Calculated properties

| Compound | Space group | System | Functional | Remark | Result |
|---|---|---|---|---|---|
| Ba3SrPt4In8 | Cm | - | DFT (PBEsol) | - | density ρ 9.034 g/cm^3; ⟨d$_{NN}$⟩ 2.869 Å; length of lattice vector a 9.023 Å; lattice parameter b 15.98 Å; cell length c 6.037 Å; lattice angle β of the conventional cell 111.8 ° |
| Ti$_4$Pt$_4$GeSi$_3$ | #160 | neutral point defect v$_\text{Ti}$ (site 1 of 4), periodic cell with 36 atoms | r2SCAN meta-GGA | doubtful | calculated max. energy gap near E$_F$ 0.355 eV |
| Cd$_3$TeSe$_2$ | #5 | - | BEEF-vdW | - | calculated E$_{gap}$ 0.16 eV |
| TiV$_2$MoN$_4$ | #156 | point defect W$_\text{Mo}$, 1/4 substitution | r2SCAN meta-GGA | - | mean density of states in a window of roughly ±0.4 eV centred on E$_F$ 0.400 states/eV per atom |